DFT results

With r2SCAN, we obtain for Ta5W4Rh in P4/mmm, no. 123 an unscreened free-carrier plasma energy ħω_p of 5.08 eV, a smallest principal Drude plasma energy ħω_p of 4.23 eV, a ħω of the lowest plasmon of 23.54 eV, a LSPR quality factor −ε′/ε″ (λ = 633 nm) of 0.26, a fraction of incident sunlight absorbed by an opaque specimen of 36 % and a visible transmittance T_vis at a film thickness of 10 nm of 23 %.

Calculations on Sc2Pt3Si2 in Pbam, no. 55 with r2SCAN yield an unscreened free-carrier plasma energy ħω_p of 1.92 eV, a smallest principal Drude plasma energy ħω_p of 1.23 eV, a ħω of the lowest plasmon of 19.29 eV, an onset of interband transitions of 0.71 eV, a fraction of incident sunlight absorbed by an opaque specimen of 51 % and a visible transmittance T_vis at a film thickness of 10 nm of 19 %.

With r2SCAN, we obtain for Ti8In4CN3 in P-3m1, no. 164 an unscreened free-carrier plasma energy ħω_p of 2.84 eV, a smallest principal Drude plasma energy ħω_p of 1.97 eV, a ħω of the lowest plasmon of 14.37 eV, a fraction of incident sunlight absorbed by an opaque specimen of 47 %, a visible transmittance T_vis at a film thickness of 10 nm of 22 % and a hyperbolic bandwidth of 0.00 eV.

With r2SCAN, we obtain for TiTaW14 in Cmmm, no. 65 an unscreened free-carrier plasma energy ħω_p of 5.98 eV, a smallest principal Drude plasma energy ħω_p of 5.83 eV, a LSPR quality factor −ε′/ε″ (λ = 633 nm) of 0.06, a fraction of incident sunlight absorbed by an opaque specimen of 37 %, a visible transmittance T_vis at a film thickness of 10 nm of 19 % and a hyperbolic bandwidth of 0.00 eV.